DFT results

| formula | symmetry | system | method | average electron effective mass [m0] | expt. |
|---|---|---|---|---|---|
| indium vanadate (InVO$_{4}$) | I4$_{1}$/a | [100], [001] shear strain component = +3% | PBEsol | 1.12 | - |
| ordered Cs$_{0.5}$K$_{0.5}$HCl$_{2}$ | I422 | - | PBEsol | 0.43 | - |
| ordered Cd$_{0.6}$Zn$_{0.4}$Se$_{0.6}$Te$_{0.4}$ | Cm | uniaxial [100] strain of -2.25% | r2SCAN | 0.10 | - |
| tausonite (strontium titanium oxide) | - | [001], [110] shear strain component = +1.5% | PBEsol | 0.56 | SrTiO3 (Pm-3m): electron mass = 1.3 m_e (density-of-states, degenerate n-type, Schottky barrier tunnelling) |